PBEsol run on CuAl₂ (copper dialuminide) (I4/mcm, tetragonal), random distribution of Mg on the Al sublattice, 18% of Al sites, equivalent to 11.9 per 100 total lattice sites finished: minimum Mg–Mg nearest-neighbor distance = 2.87 Å, smallest separation between any magnesium atom and its nearest copper neighbour = 2.57 Å, smallest separation between any magnesium atom and its nearest aluminum neighbour = 2.81 Å, minimum Cu–Cu nearest-neighbor distance = 2.37 Å, smallest separation between any copper atom and its nearest aluminum neighbour = 2.47 Å, minimum Al–Al nearest-neighbor distance = 2.67 Å